gaseous PCl2(NEtMe), name: dichloro(ethylmethylamino)phosphine
functional: binary-encounter-Bethe (BEB) theory on G0W0 levels//ωB97X-D3(BJ)
remark: not checked against measurements
total electron-impact ionization cross section at 10 eV: 0.0728 Å²
total electron-impact ionization cross section at 12 eV: 0.775 Å²
total electron-impact ionization cross section at 15 eV: 3.07 Å²
total electron-impact ionization cross section at 20 eV: 7.99 Å²
total electron-impact ionization cross section at 30 eV: 14.9 Å²
total electron-impact ionization cross section at 50 eV: 20.4 Å²

gaseous Se(CF3)Cl, name: chloro(trifluoromethyl)selenium
functional: binary-encounter-Bethe (BEB) theory on G0W0 levels//ωB97X-D3(BJ)
remark: not checked against measurements
total electron-impact ionization cross section at 10 eV: 0.0146 Å²
total electron-impact ionization cross section at 12 eV: 0.352 Å²
total electron-impact ionization cross section at 15 eV: 1.29 Å²
total electron-impact ionization cross section at 20 eV: 3.45 Å²
total electron-impact ionization cross section at 30 eV: 7.10 Å²
total electron-impact ionization cross section at 50 eV: 10.6 Å²

gaseous SiPh, name: phenylsilicon
functional: binary-encounter-Bethe (BEB) theory on Hartree-Fock orbitals with an ωB97M-V threshold
remark: not checked against measurements
total electron-impact ionization cross section at 10 eV: 1.20 Å²

gaseous MoOS, name: oxosulfidomolybdenum
functional: binary-encounter-Bethe (BEB) theory on G0W0 levels//ωB97X-D3(BJ)
remark: not checked against measurements
total electron-impact ionization cross section at 10 eV: 0.303 Å²
total electron-impact ionization cross section at 12 eV: 1.31 Å²
total electron-impact ionization cross section at 15 eV: 3.10 Å²
total electron-impact ionization cross section at 20 eV: 5.67 Å²
total electron-impact ionization cross section at 30 eV: 8.81 Å²
total electron-impact ionization cross section at 50 eV: 11.0 Å²

gaseous Ni(OH)(dmamp), name: (1-dimethylamino-2-methyl-2-propoxo)(hydroxo)nickel
functional: binary-encounter-Bethe (BEB) theory on G0W0 levels//ωB97X-D3(BJ)
remark: not checked against measurements
total electron-impact ionization cross section at 10 eV: 0.154 Å²
total electron-impact ionization cross section at 12 eV: 0.947 Å²
total electron-impact ionization cross section at 15 eV: 3.09 Å²
total electron-impact ionization cross section at 20 eV: 8.23 Å²
total electron-impact ionization cross section at 30 eV: 16.2 Å²
total electron-impact ionization cross section at 50 eV: 23.6 Å²

gaseous Ni(O2CH), name: (formato)nickel
functional: binary-encounter-Bethe (BEB) theory on G0W0 levels//ωB97X-D3(BJ)
remark: not checked against measurements
total electron-impact ionization cross section at 10 eV: 0.146 Å²
total electron-impact ionization cross section at 12 eV: 0.578 Å²
total electron-impact ionization cross section at 15 eV: 1.55 Å²
total electron-impact ionization cross section at 20 eV: 3.31 Å²
total electron-impact ionization cross section at 30 eV: 5.97 Å²
total electron-impact ionization cross section at 50 eV: 8.59 Å²

gaseous Ni(CO)4, name: tetracarbonylnickel
functional: binary-encounter-Bethe (BEB) theory on G0W0 levels//ωB97X-D3(BJ)
remark: not checked against measurements
total electron-impact ionization cross section at 10 eV: 0.261 Å²
total electron-impact ionization cross section at 12 eV: 0.736 Å²
total electron-impact ionization cross section at 15 eV: 1.38 Å²
total electron-impact ionization cross section at 20 eV: 3.68 Å²
total electron-impact ionization cross section at 30 eV: 8.32 Å²
total electron-impact ionization cross section at 50 eV: 13.0 Å²

gaseous BCl2(NC4H8), name: dichloro(pyrrolidino)borane
functional: binary-encounter-Bethe (BEB) theory on G0W0 levels//ωB97X-D3(BJ)
remark: not checked against measurements
total electron-impact ionization cross section at 10 eV: 0.0454 Å²
total electron-impact ionization cross section at 12 eV: 0.443 Å²
total electron-impact ionization cross section at 15 eV: 2.63 Å²
total electron-impact ionization cross section at 20 eV: 7.44 Å²
total electron-impact ionization cross section at 30 eV: 14.5 Å²
total electron-impact ionization cross section at 50 eV: 20.2 Å²